When vanadium (V, which isn't a vacancy) on Si's site next to a vacancy of Si in 4H-SiC (P63mc) (4H polytype, charge -2, spin 1/2, on the hexagonal site of Si and the quasi-cubic site of Si, about C1 symmetry, nucleus: C with 4 Si at 1.87 to 1.91 Å, 2.93 Å from the atom with the most spin) is calculated with DD-PBE0 on HSE06 geometries (remark: the ground state is unsure), the ¹³C Fermi contact term a is 11.8 MHz, the dipolar part of the ¹³C hyperfine interaction, (A∥ − A_iso)/2 is 3.01 MHz and the spin density integrated over the atom's Voronoi cell is 0.028 electrons.
We ran HSE06 on Hf on C's site in C (Fd-3m) (charge -1, spin 1/2, about D2d symmetry, nucleus: C with 4 C at 1.54 to 1.57 Å, 2.96 Å from the atom with the most spin, mean of 8 alike) and found that its ¹³C Fermi contact term a is 8.40 MHz, its dipolar part of the ¹³C hyperfine interaction, (A∥ − A_iso)/2 is 0.36 MHz, its spin density integrated over the atom's Voronoi cell is 0.010 electrons and its s contribution to the site's PAW-sphere spin magnetisation is 0.001 electrons.